{"formula": "tetragonal InCu2Rh", "sg": "P4/mmm", "case": "uniaxial strain ε = +1.2% along [001]", "xc": "LDA", "DOS within ~0.2 eV of EF [states/eV per atom]": 0.229, "average Fermi velocity [10⁵ m/s]": 6.932, "E_strain [meV/atom]": 0.704, "σ (uniaxial, tension positive) [GPa]": 1.698}